Formula	Symmetry	System	Theory	Remark	Defect formation energy [eV]
Zr3Co2PdAl3	P31m	neutral Al vacancy, 27-atom cell, from the pure elements	DFT (PBEsol)	-	2.5
RuRh5Pd2	I4/mmm	neutral Ru vacancy, 32-atom cell, from the pure elements	optPBE-vdW	doubtful: it includes the strain energy of another functional's geometry	1.4